When the reaction RuCpEt(CO)2 → RuC9H10O2* (in which its C bonds to the surface's N; RuCpEt(CO)2 = dicarbonyl(cyclopentadienyl)(ethyl)ruthenium) on TiN(100) (clean surface) (in-plane cell area 1.16 nm²) is calculated with RPBE//r2SCAN+rVV10 (remark: not checked against measurements), the energy of the adsorbed products relative to the separated reactants is 1.14 eV.

We ran optB88-vdW//r2SCAN+rVV10 on the reaction NH2* + HexSH → C6H13S* + NH3 (HexSH = hexanethiol) on a-Si3N4 with 4.3 NH2/nm² and 4.3 NH/nm² (in-plane cell area 1.16 nm²) (remark: not checked against measurements; its edge-sharing tetrahedra may be unusually reactive; one patch of a glass that a learned potential made; the slab has a lower form) and found that its energy of the adsorbed products relative to the separated reactants is -1.11 eV and its desorption energy of the gaseous by-product is 0.58 eV.